| Formula | Symmetry | System | Method | Remark | a_iso(⁹¹Zr) [MHz] |
|---|---|---|---|---|---|
| HZO | Pc | vacancy-vacancy pair (VO–VO), polar orthorhombic phase, Hf and Zr in alternate (001) planes, charge -1, spin 1/2, on the O site with 2 Hf and 2 Zr at a mean 2.19 Å and the O site with 2 Hf and 2 Zr at a mean 2.19 Å, about C1 symmetry, nucleus: Zr with 6 O at 2.07 to 2.24 Å, 3.4 Å from the atom with the most spin | DD-PBE0 on HSE06 geometries | hardly checked against measurements for such a metal; this charge is never the stable one; much of the isotropic part may be the PAW potential's error; the isotropic part is numerically unsure by about 3 MHz; the orbital term is left out, and may be large; the isotropic part lacks core polarization | 14.7 |
| monoclinic zirconium dioxide | - | O vacancy (VO), charge +1, spin 1/2, on the O site with 3 Zr at a mean 2.09 Å, about C1 symmetry, nucleus: Zr with 6 O at 2.04 to 2.26 Å, with the most spin | DD-PBE0 on HSE06 geometries | hardly checked against measurements for such a metal; much of the isotropic part may be the PAW potential's error; the isotropic part is numerically unsure by about 3 MHz; the orbital term is left out, and may be large; the isotropic part lacks core polarization | -68.9 |